DFT results

At the r2SCAN+rVV10 level, a loss peak (mostly the Si-H stretch of SiH bonded to Ge and two Si) in the infrared difference spectrum (after less before, reacting groups only, field normal to the surface, 20 cm-1 line width) of the step GeH4(g) → GeH3* + H* (at two bonded surface atoms (bare Ge and bare Ge)) on otherwise H-terminated Si(110) (1.3 nm² cell) (remark: not checked against measurements; the product may have lower forms) shows a per-cell reduction in infrared intensity IIR, from peak height as a single-line equivalent of 4.6 km/mol.
At the r2SCAN+rVV10 level, a loss peak (mostly the antisymmetric C-H stretch of CH3 bonded to Si) in the infrared difference spectrum (after less before, reacting groups only, field normal to the surface, 20 cm-1 line width) of the step O-SiMe3* + SiCl4 → O-SiCl3* + SiMe3Cl (earlier: SiMe3(NMe2) binds at O-H and loses NMe2 as HNMe2) on α-cristobalite SiO2(101) surface with 4.9 single silanol groups per nm² (1.6 nm² cell) (remark: not checked against measurements; the product may have lower forms) shows a per-cell reduction in infrared intensity IIR, from peak height as a single-line equivalent of 16 km/mol.
At the r2SCAN+rVV10 level, a loss peak (mostly the O-H stretch of OH bonded to two Hf) in the infrared difference spectrum (after less before, reacting groups only, field normal to the surface, 20 cm-1 line width) of the step O-H* + O-MoO2Cl* → (O)2MoO2* + HCl (earlier: MoO2Cl2 binds at O-H and loses Cl as HCl) on HfO2(001) (monoclinic, hydroxylated, 7.6 bridging OH/nm²) (1.1 nm² cell) (remark: not checked against measurements; the product may have lower forms) shows a per-cell reduction in infrared intensity IIR, from peak height as a single-line equivalent of 24 km/mol.
According to r2SCAN+rVV10, a loss peak (mostly the antisymmetric C-H stretch of CH3 bonded to Si) in the infrared difference spectrum (after less before, reacting groups only, field normal to the surface, 20 cm-1 line width) of the step O-SiMe3* + AlMe3 → O-AlMe2* + SiMe4 (earlier: SiMe3(NMe2) binds at O-H and loses NMe2 as HNMe2) on OH-terminated α-Al2O3(0001) with 15.3 bridging OH nm⁻² (1.4 nm² cell) (remark: not checked against measurements; the product may have lower forms) has a per-cell reduction in infrared intensity IIR, from peak height as a single-line equivalent of 24 km/mol.